Simulation summary

compound & space group & case & method & remark & result \\
\hline
Ru$_{3}$ScTi$_{2}$ & P4/mmm, #123 & neutral scandium vacancy, supercell of 54 atoms & r2SCAN+SOC & doubtful & density of states within about 0.4 eV of the Fermi level 0.431 states/eV per atom \\
α2-trititanium aluminide & - & substitutional palladium impurity at the aluminum site, 1 in every 6 substituted & HSE06 & - & calculated gap between filled and empty levels 0.000 eV \\
Cr$_{5}$Se$_{2}$Te$_{6}$ & C2/m, #12 & neutral antisite tellurium on the chromium sublattice (next to 2 Se and 4 Te), 26 atoms per supercell, pure elements as reference & SevenNet-0 (machine-learned potential) & - & defect formation energy 1.68 eV \\
In$_{3}$Ir$_{2}$TiZr$_{2}$ (010) surface & Amm2, #38 & film thickness 19.3 Å & r2SCAN & - & density of states within about 0.2 eV of the Fermi level 0.517 states/eV per atom \\
ordered In$_{0.8}$Al$_{0.2}$N (100) surface & I$\bar{4}$m2, #119 & film thickness 6.9 Å & r2SCAN & doubtful: the cells may differ in a second way, such as a distortion that only some of them made, so their differences needn't come from the stated change & ionization potential 5.36 eV \\
Ag$_{5}$Al$_{4}$Cu & Pm, #6 & - & optPBE-vdW & - & density of states within about 0.4 eV of the Fermi level 0.265 states/eV per atom \\
ordered Sc$_{0.5}$Al$_{0.5}$N (11$\bar{2}$0) surface & P3m1, #156 & film thickness 8.3 Å & optB88-vdW & doubtful: it includes the strain energy of another functional's geometry & surface energy 1.81 J/m² \\
CaPd$_{3}$Sb$_{4}$Sr$_{2}$ & C222, #21 & substitutional lithium impurity at the palladium site (8-fold site), 1 in every 9 substituted & MACE-MPA-0 (machine-learned potential) & - & substitution energy -0.16 eV \\
B20 ruthenium monosilicide & - & substitutional palladium impurity at the silicon site, x_Pd = 12.5% & HSE06 & - & calculated gap between filled and empty levels 0.059 eV \\
Ag$_{3}$NO$_{3}$Se & R3c, #161 & substitutional bromine impurity at the oxygen site, 1 in every 12 substituted & PBEsol & - & calculated widest gap near the Fermi level 0.853 eV; calculated gap between filled and empty levels 0.000 eV \\
AgAl$_{6}$Cu & Fm$\bar{3}$m, #225 & substitutional platinum impurity at the copper site, 1 in every 4 substituted & N12 & doubtful & density of states within about 0.4 eV of the Fermi level 0.374 states/eV per atom \\
Nb$_{4}$NiP & P4/mcc, #124 & - & r2SCAN & - & volume 15.6 Å³ per atom \\
Al$_{9}$Mo$_{3}$Ti$_{4}$ & P4/mmm, #123 & - & rSCAN & - & density of states within about 0.4 eV of the Fermi level 0.600 states/eV per atom \\
ordered YSn$_{0.75}$Si$_{1.25}$ & C2, #5 & - & PBEsol & doubtful: the cell and its end members may not have kept one structure & energy of mixing from YSi2 and YSn2 in the I41/amd structure 76.13 meV/atom \\
LaN$_{2}$O$_{3}$Sc$_{3}$ & Cm, #8 & - & r2SCAN & doubtful & hole mass (harmonic mean over directions) 1.847 m_e \\
AsB$_{5}$P$_{2}$Sb$_{2}$ (11$\bar{2}$0) surface & R3m, #160 & film thickness 3.4 Å & r2SCAN & - & surface energy 0.89 J/m² \\
O$_{6}$Pt$_{2}$RhZn & Cmmm, #65 & substitutional chlorine impurity at the oxygen site (4-fold site), 1 in every 18 substituted & PBEsol & - & density of states within about 0.4 eV of the Fermi level 0.288 states/eV per atom; net spin moment of the cell 0.000 μB; largest spin moment on one atom 0.000 μB \\
monoclinic CoO$_{6}$Pb$_{2}$Te & C2/m, #12 & neutral oxygen vacancy (site 2 of 2), supercell of 30 atoms & r2SCAN & - & net spin moment of the cell 9 μB; largest spin moment on one atom 2.605 μB \\
Au$_{3}$O$_{6}$Sc & P$\bar{1}$, #2 & substitutional zinc impurity at the gold site (site 1 of 3), 1 in every 9 substituted & PBEsol & - & substitution energy -1.51 eV \\
barium azide (010) surface & P2$_{1}$/m, #11 & film thickness 10.8 Å & r2SCAN & - & electron affinity 1.21 eV \\
AuNaO$_{8}$S$_{2}$ & P2$_{1}$/c, #14 & neutral oxygen vacancy (site 2 of 4), 48 atoms per supercell, pure elements as reference & r2SCAN & - & defect formation energy 1.60 eV \\
orthorhombic lanthanum titanium trioxide & Pnma, #62 & substitutional silver impurity at the titanium site, 1 in every 8 substituted & PET-MAD-S 1.6 (machine-learned potential) & - & substitution energy 4.16 eV \\
AgCoF4 & P2/m & - & HISS & doubtful & calculated widest gap near the Fermi level 2.599 eV \\
AlCuGa (100) surface & P4/nmm, #129 & film thickness 16.3 Å & LDA & - & work function 4.73 eV \\